First-principles data

When ordered GeSe0.5S0.5 [R3m] is calculated with r2SCAN, the electrons' distance to the next band at their edge is 0.72 eV, the holes' least distance to the next band, among the states near their edge is 2.57 eV, the hole mass in the lightest direction is 0.10 mₑ, the hole mass in the heaviest direction is 0.21 mₑ, the distance from the holes' edge to the other spin's is 0.00 eV and the holes' distance to the next band at their edge is 2.67 eV.

When Ba2PbTiO6 [Pmc2_1] is calculated with r2SCAN, the electrons' distance to the next band at their edge is 2.35 eV, the holes' least distance to the next band, among the states near their edge is 0.00 eV, the hole mass in the lightest direction is 1.60 mₑ, the hole mass in the heaviest direction is 3.33 mₑ, the distance from the holes' edge to the other spin's is 0.00 eV and the holes' distance to the next band at their edge is 0.03 eV.

We ran r2SCAN on Hf2(CN2)N2 [P-3m1] and found that its electrons' distance to the next band at their edge is 1.35 eV, its holes' least distance to the next band, among the states near their edge is 0.63 eV, its hole mass in the lightest direction is 0.66 mₑ, its hole mass in the heaviest direction is 3.18 mₑ, its distance from the holes' edge to the other spin's is 0.00 eV and its holes' distance to the next band at their edge is 0.81 eV.

When LaCrS3 [Pnma] is calculated with r2SCAN, the electrons' distance to the next band at their edge is 0.47 eV, the holes' least distance to the next band, among the states near their edge is 0.00 eV, the hole mass in the lightest direction is 0.41 mₑ, the hole mass in the heaviest direction is 2.96 mₑ, the distance from the holes' edge to the other spin's is 0.00 eV and the holes' distance to the next band at their edge is 0.08 eV.

We ran r2SCAN on Cd2Hf(CN2)N2 [P-3m1] and found that its electrons' distance to the next band at their edge is 1.99 eV, its holes' least distance to the next band, among the states near their edge is 0.00 eV, its hole mass in the lightest direction is 0.52 mₑ, its hole mass in the heaviest direction is 28.52 mₑ, its distance from the holes' edge to the other spin's is 0.00 eV and its holes' distance to the next band at their edge is 0.00 eV.

We ran r2SCAN on Ca2OBr2 [Pnma] and found that its electrons' distance to the next band at their edge is 0.13 eV, its holes' least distance to the next band, among the states near their edge is 0.00 eV, its hole mass in the lightest direction is 3.18 mₑ, its hole mass in the heaviest direction is 11.1 mₑ, its distance from the holes' edge to the other spin's is 0.00 eV and its holes' distance to the next band at their edge is 0.11 eV.

When TlAgAlOF5 [Imma] is calculated with r2SCAN+rVV10, the electrons' distance to the next band at their edge is 3.02 eV, the holes' least distance to the next band, among the states near their edge is 0.25 eV, the hole mass in the lightest direction is 2.01 mₑ, the hole mass in the heaviest direction is 9.21 mₑ, the distance from the holes' edge to the other spin's is 0.00 eV and the holes' distance to the next band at their edge is 0.44 eV.

We ran r2SCAN+U on Tl2NiMnO6 [R3] and found that its electrons' distance to the next band at their edge is 2.11 eV, its holes' least distance to the next band, among the states near their edge is 0.00 eV, its hole mass in the lightest direction is 2.87 mₑ, its hole mass in the heaviest direction is 8.36 mₑ, its distance from the holes' edge to the other spin's is 0.33 eV and its holes' distance to the next band at their edge is 0.12 eV.

We ran r2SCAN+rVV10 on ZnB2S4 [I-4] and found that its electrons' distance to the next band at their edge is 0.56 eV, its holes' least distance to the next band, among the states near their edge is 0.03 eV, its hole mass in the lightest direction is 1.01 mₑ, its hole mass in the heaviest direction is 1.06 mₑ, its distance from the holes' edge to the other spin's is 0.00 eV and its holes' distance to the next band at their edge is 0.07 eV.

We ran r2SCAN+rVV10 on CdZnInOF5 [Cmmm] and found that its electrons' distance to the next band at their edge is 2.51 eV, its holes' least distance to the next band, among the states near their edge is 0.49 eV, its hole mass in the lightest direction is 2.06 mₑ, its distance from the holes' edge to the other spin's is 0.00 eV and its holes' distance to the next band at their edge is 1.03 eV.

We ran r2SCAN on ordered Mg0.125Zn0.875Se [F-43m] and found that its electrons' distance to the next band at their edge is 1.14 eV, its holes' least distance to the next band, among the states near their edge is 0.00 eV, its hole mass in the lightest direction is 0.71 mₑ, its hole mass in the heaviest direction is 0.71 mₑ, its distance from the holes' edge to the other spin's is 0.00 eV and its holes' distance to the next band at their edge is 0.00 eV.

When In2TeS4 [I4/m] is calculated with r2SCAN+rVV10, the electrons' distance to the next band at their edge is 1.13 eV, the holes' least distance to the next band, among the states near their edge is 0.36 eV, the hole mass in the lightest direction is 2.25 mₑ, the hole mass in the heaviest direction is 2.77 mₑ, the distance from the holes' edge to the other spin's is 0.00 eV and the holes' distance to the next band at their edge is 0.42 eV.